First-principles data

Crystal, Functional, Remark, Log10 of the holes per cm³, Log10 of the compensating charge per cm³, Log10 of the solubility per cm³, Supersaturation [eV]
"sodium-doped SnS with a dopant concentration of 10^18.1 cm⁻³, annealed at 350 °C after growth at 500 °C, an anion share of 1 and a hydrogen partial pressure of 10^−4 bar", VASP (PBEsol with hybrid band edges), "hydrogen from H2 or its compound with the anion, whichever gives it the lower chemical potential", 19.30, 12.36, 20.23, -0.518